DFT results

URe3O12 (Im-3m) was studied in DFT (r2SCAN) (remark: doubtful: the cell and its end members may not have kept one structure), where its ΔE_mix vs. Pm-3m UO3 and Pm-3m ReO3 equals 125.4 meV atom⁻¹.
Within hybrid DFT (HSE06), UReO6 (P4/mmm, #123) (remark: doubtful: it includes the strain energy of another functional's geometry) is found to have a ΔE_mix vs. Pm-3m UO3 and Pm-3m ReO3 of 167.1 meV atom⁻¹.